the AgNaO(110) surface in F-43m (3.9 Å film) was studied in GGA-PBEsol, where its conduction band minimum below the vacuum level equals 4.02 eV.

Within rev-vdW-DF2, a nanosheet of ordered In0.25Ga0.75Se in Cm (2 layers) (remark: doubtful) is found to have a conduction band minimum below the vacuum level of 4.65 eV.